Simulation summary

Task: estimate the DFT (r2SCAN) result for In1 O4 Sr1 Tl1 (P21/m) (partner: Pt(111)).
Answer: W_adh with Pt(111) (DFT, r²SCAN) 1.88 J m⁻², r2SCAN wetting ratio with Pt(111) 0.55 and r2SCAN interface energy with Pt(111) 0.88 J m⁻²

Q: What does DFT (r2SCAN) give for Zn20O19 (Pm) (partner: Pt(111))?
A: The W_adh with Pt(111) (DFT, r²SCAN) is 1.35 J m⁻².